TiGdNaO₄ (Pbcm) by HSE06 → calculated electronic band gap 4.23 eV
C₁₈H₂₈Br₂O₂ (P1̄) by HSE06 → calculated electronic band gap 4.29 eV
Cs4RbNp3O12 (Immm) by HSE06 → calculated electronic band gap 2.75 eV
C₄H₈ClN (P2₁/c) by r2SCAN+rVV10 → calculated electronic band gap 5.84 eV
SnNi₂Te₃ (P3̄m1) by HSE06 → calculated electronic band gap 0.00 eV
Bi2IrSe4Cl (C2/m) by HSE06 → calculated electronic band gap 1.13 eV
Ag5PTe2S4 (Amm2) by HSE06 → calculated electronic band gap 0.00 eV
ZnCdRb₂P₂ (P6̄m2) by HSE06 → calculated electronic band gap 0.91 eV